Computed values

According to HSE06 hybrid DFT, AuCuF5 in C2/c has a computed bandgap of 3.91 eV.
According to HSE06 hybrid DFT, ZrZnLa2O6 in R-3 has a computed bandgap of 5.71 eV.
At the HSE06 hybrid DFT level, CsCl2N2O6 in P-1 shows a computed bandgap of 0.00 eV.
According to r2SCAN meta-GGA, PbAuLa in P63/mmc has a computed bandgap of 0.00 eV.
At the HSE06 hybrid DFT level, PtYSr2O6 in Fm-3m shows a computed bandgap of 0.00 eV.
According to HSE06 hybrid DFT, C26H22N6 in P-1 has a computed bandgap of 2.94 eV.
At the r2SCAN meta-GGA level, Al3Cr4Nb2C3 in C2/c shows a computed bandgap of 0.00 eV.
According to HSE06 hybrid DFT, Fe7CoCa3Sr5O24 in Cm has a computed bandgap of 0.00 eV.
At the HSE06 hybrid DFT level, ε-GaTe shows a computed bandgap of 1.08 eV. Experimentally, GaTe (monoclinic, C2/m) has a band gap of 1.8 eV (direct).
According to HSE06 hybrid DFT, RhLiF5 in C2/c has a computed bandgap of 2.46 eV.
At the HSE06 hybrid DFT level, HfMnSrN3 in P21/m shows a computed bandgap of 1.17 eV.
According to HSE06 hybrid DFT, Ti4Ag3SrO12 in Im-3 has a computed bandgap of 1.68 eV.
According to r2SCAN+U, Al2FeLi3O6 in C2/m has a computed bandgap of 2.74 eV.
At the HSE06 hybrid DFT level, C8H7N3O4 in P-1 shows a computed bandgap of 3.39 eV.
According to r2SCAN+rVV10, NdTl2KI6 in R3 (remark: 4f levels left out) has a computed bandgap of 3.24 eV.
At the r2SCAN meta-GGA level, Ni6FeV2 in C2/m shows a computed bandgap of 0.00 eV.
According to HSE06 hybrid DFT, AlH2Cl3 in Cmcm has a computed bandgap of 5.73 eV.
According to r2SCAN meta-GGA, Al2Co2Y in I4/mmm has a computed bandgap of 0.00 eV.
At the HSE06 hybrid DFT level, BeB2H8 in C2/c shows a computed bandgap of 7.74 eV.
At the r2SCAN meta-GGA level, KCaCoH6 in F-43m shows a computed bandgap of 2.42 eV.
At the HSE06 hybrid DFT level, Li3TlN4O12 in R32 shows a computed bandgap of 4.47 eV.
At the HSE06 hybrid DFT level, CrPO4 in P-1 shows a computed bandgap of 3.62 eV.
According to r2SCAN meta-GGA, WTm6O12 in R-3 (remark: 4f levels left out) has a computed bandgap of 3.40 eV.
At the HSE06 hybrid DFT level, SnPt6Te2 in I4mm shows a computed bandgap of 0.00 eV.
At the HSE06 hybrid DFT level, RaSi7P10 in P1 shows a computed bandgap of 1.44 eV.
According to HSE06 hybrid DFT, C7H8CdN4O5S in P21 has a computed bandgap of 4.88 eV.
At the r2SCAN meta-GGA level, SnCdCs2F6 in P4/mmm shows a computed bandgap of 1.25 eV.
According to HSE06 hybrid DFT, ordered PtSe0.5S0.5 in P-4m2 has a computed bandgap of 1.37 eV.
At the HSE06 hybrid DFT level, MgGe4V2O12 in P1 shows a computed bandgap of 3.24 eV.
At the HSE06 hybrid DFT level, AgAlSiS4 in I-4 shows a computed bandgap of 4.03 eV.
At the r2SCAN meta-GGA level, Sc3Sb2S in P-3m1 shows a computed bandgap of 0.00 eV.
At the HSE06 hybrid DFT level, La6SCl8 in R-3 shows a computed bandgap of 0.00 eV.